Formula, Case, Theory, Remark, IP_vert [eV], Ionization energy (adiabatic) [eV], Vertical electron affinity (VEA) [eV], Electron affinity E(optimized neutral) − E(optimized anion) [eV], Anion vertical detachment energy [eV]
gaseous GeBr, name: bromogermylidyne radical, PBE0-D3(BJ)//ωB97X-D3(BJ), not checked against measurements, 7.44, 7.34, 1.25, 1.41, 1.55